First-principles data

When SnP3 (Pmm2) (on the lattice of SnAs3) is calculated with HSEsol, the average DOS within approximately ±0.2 eV of the Fermi level is 0.270 states/eV per atom.